Computed values

DD-PBE0 on HSE06 geometries run on wurtzite GaN (space group P6_3mc), F_i–O_N center, charge +1, spin 1/2, about C1 symmetry, nucleus: Ga with 4 N at 1.95 to 1.96 Å, 2.7 Å from the atom with the most spin (remark: this charge is never the stable one; the sign means little, as η is near 1) finished: ⁶⁹Ga quadrupole coupling constant = 2.73 MHz
DD-PBE0 on HSE06 geometries run on monoclinic Ga2O3, point defect C_i, charge +3, spin 1/2, about Cs symmetry, nucleus: Ga with 4 O at 1.79 to 1.97 Å, 2.4 Å from the atom with the most spin, mean of 2 alike (remark: this charge is never the stable one) finished: ⁶⁹Ga quadrupole coupling constant = 43.2 MHz, spin density integrated over the atom's Voronoi cell = 0.011 electrons
hybrid DFT (HSE06) run on InGaZnO4 (space group P2/m), Si on Ga's site next to interstitial F, Ga and Zn ordered in rows, charge +1, spin 1/2, about C1 symmetry, nucleus: Ga with 5 O at 1.87 to 2.13 Å, 3.58 Å from the atom with the most spin (remark: a lower, rearranged state exists) finished: ⁶⁹Ga quadrupole coupling constant = 7.16 MHz, quadrupolar asymmetry parameter η_Q = 0.15, spin density integrated over the atom's Voronoi cell = 0.002 electrons, s-projected spin magnetization within the atom's PAW sphere = -0.001 electrons, integrated d spin density inside the atomic PAW sphere = 0.003 electrons